Formula, System, Method, Remark, Result
homogeneous gas-phase silylation step NbBr5 + SiHCl3 → Nb(SiCl3)Br4 + HBr, -, transition-state theory with Eckart tunneling on ωB97M-V//ωB97X-D3(BJ), not checked against measurements, log₁₀[k_∞(100 °C)/(cm³ molec⁻¹ s⁻¹)] -33.1; log₁₀[k_∞(200 °C)/(cm³ molec⁻¹ s⁻¹)] -29.5; log₁₀[k_∞(300 °C)/(cm³ molec⁻¹ s⁻¹)] -27.0; log₁₀[k_∞(400 °C)/(cm³ molec⁻¹ s⁻¹)] -25.3
sapphire (aluminium oxide), "complex formed by Ca replacing Al and Cl replacing O (Ca_{Al}–Cl_{O}), charge +2, spin 1, about C1 symmetry, nucleus: Al with 6 O at 1.80 to 2.11 Å, 5.9 Å from the atom with the most spin", r2SCAN on HSE06 geometries, the isotropic part lacks core polarization, isotropic hyperfine parameter a for ²⁷Al -9.92 MHz; b(²⁷Al) = (A_∥ − A_iso)/2 0.24 MHz